Computed values

rev-vdW-DF2 run on CH3NC(CH3)NCH adsorbed on Rh(111) (remark: some starts fell apart, so it may be short-lived) finished: Bader charge on the adsorbate (net) = -0.34 e, work-function difference between the surface with and without the adsorbate, one adsorbate per 1.01 nm² = -1.55 eV, highest harmonic vibrational frequency of the adsorbate = 3052 1/cm
rev-vdW-DF2 run on CH3CH2C(O)CHCCHC adsorbed on Ir(211) finished: Bader charge on the adsorbate (net) = -0.72 e, work-function difference between the surface with and without the adsorbate, one adsorbate per 1.09 nm² = -1.09 eV, highest harmonic vibrational frequency of the adsorbate = 3032 1/cm
rev-vdW-DF2 run on MoH2(cyclo[C(CHCH3)CHCHCHCH])(EtCp) adsorbed on Mo(110) finished: Bader charge on the adsorbate (net) = -1.72 e, work-function difference between the surface with and without the adsorbate, one adsorbate per 1.75 nm² = -1.09 eV, highest harmonic vibrational frequency of the adsorbate = 3149 1/cm
rev-vdW-DF2 run on atomic Hf adsorbed on Hf/N-terminated HfN(100) (remark: the program warned about an electronic state) finished: Bader charge on the adsorbate (net) = 0.20 e, work-function difference between the surface with and without the adsorbate, one adsorbate per 1.03 nm² = -0.03 eV, highest harmonic vibrational frequency of the adsorbate = 144 1/cm
rev-vdW-DF2 run on CH2C(C)CH2 on N-terminated ε-TaN(10-11) finished: Bader charge on the adsorbate (net) = -1.56 e, work-function difference between the surface with and without the adsorbate, one adsorbate per 1.12 nm² = 0.07 eV, highest harmonic vibrational frequency of the adsorbate = 3126 1/cm
r2SCAN+rVV10 run on PH3 adsorbate on hydroxylated rutile SnO2(110) with surface densities of 4.7 nm⁻² terminal OH and 4.7 nm⁻² bridging OH, undissociated, 0.78 molecules/nm² finished: Bader charge on the adsorbate (net, positive for electron loss) = 0.04 e, VL shift upon adsorption = -0.13 eV
r2SCAN+rVV10 run on benzaldehyde adsorbed on Si(100)-(2×1), with one OH and one H on each dimer, and every OH on the same side of the row, undissociated, 0.85 molecules/nm² (remark: at best metastable, as a reacted form is lower in r2SCAN+rVV10) finished: Bader charge on the adsorbate (net, positive for electron loss) = 0.05 e, VL shift upon adsorption = -0.38 eV
rev-vdW-DF2 run on CH3C(CH2)(CH3)N on Si-terminated h-MoSi2(10-11) finished: Bader charge on the adsorbate (net) = -1.71 e, work-function difference between the surface with and without the adsorbate, one adsorbate per 1.07 nm² = -0.61 eV, highest harmonic vibrational frequency of the adsorbate = 3019 1/cm